DFT results

| formula | symmetry | measured | method | result |
|---|---|---|---|---|
| PtRhF6 | P-1 | - | r2SCAN | bulk over shear modulus 2.16; longitudinal sound speed 3.66 km/s; transverse sound speed 1.96 km/s; mean sound speed 2.19 km/s; Debye temperature 281 K; minimum lattice thermal conductivity 0.79 W/(m K) |
| RhNi₈ | #139 | - | r2SCAN | magnetisation 0.85 T; spin polarisation at Fermi level -72 % |
| Be₁₃Th | #226 | density 4.169 g/cm³ (X-ray density) | r2SCAN | shear modulus 127 GPa; Young's modulus 282 GPa; Poisson ratio 0.11; density 4.18 g/cm³; hydrostatic bulk modulus 119 GPa; universal anisotropy index 0.00 |
| Zr | R-3m | - | r2SCAN | unscreened plasma energy of free electrons 4.36 eV; least unscreened plasma energy over polarisations 3.95 eV; lowest plasmon 9.41 eV; plasmonic quality −ε1/ε2 at 633 nm 0.09; sunlight absorbed by an opaque piece 36 %; daylight through a 10 nm film 19 % |